compound  system  theory  remark  isotropic hyperfine parameter a(⁶⁹Ga) [MHz]  b(⁶⁹Ga) (axial hf term, A∥ = a + 2b) [MHz]
wurtzite gallium nitride  Ga-site Pt (Pt_Ga), charge +2, spin 1/2, about Cs symmetry, nucleus: Ga with 4 N at 1.93 to 2.02 Å, 3.27 Å from the atom with the most spin, mean of 2 alike  DD-PBE0 on HSE06 geometries  the isotropic part lacks core polarization  12.2  2.70